Nb5MoSn2 (space group P-4m2)
functional: r2SCAN meta-GGA
remark: doubtful
electrical resistivity at 300 K: 182 uOhm cm

DyMn2Si2 (space group I4/mmm)
functional: MACE-MPA-0 (machine-learned potential)
lowest Γ-point phonon frequency excluding acoustic modes (imaginary reported as negative): 121.1 cm-1

Zn4SSeTe2 (space group P-42m)
functional: PET-MAD-S 1.6 (machine-learned potential)
isotropic shear modulus μ (Hill approximation): 27.15 GPa
Young's modulus E in the Hill approximation: 69.97 GPa
elastic stiffness c11: 78.81 GPa
elastic stiffness c12: 43.36 GPa
elastic stiffness c13: 43.80 GPa
elastic stiffness c33: 77.49 GPa

Cu2SiO4 (space group I-42d)
functional: r2SCAN meta-GGA
remark: doubtful
ΔEf: -1.5 eV per atom